Simulation summary

DFT-HSE06 run on rhombohedral LiNbO3 in R3c, #161, Zn substituting for Nb finished: nearest-neighbour Zn–O distance, charge state +3 = 1.84 Å, off-center distance of the Zn dopant, charge state +3 = 1.55 Å, nearest-neighbour Zn–O distance, charge state +2 = 1.85 Å, off-center distance of the Zn dopant, charge state +2 = 1.09 Å, nearest-neighbour Zn–O distance, charge state +1 = 1.90 Å, off-center distance of the Zn dopant, charge state +1 = 0.69 Å
DD-RSH-CAM run on yttrium aluminum garnet (Al5O12Y3), Zn substituting for Al, at the 24d position, 4 × O at ⟨d⟩ = 1.77 Å finished: nearest-neighbour Zn–O distance, charge state -1 = 1.93 Å, off-center distance of the Zn dopant, charge state -1 = 0.00 Å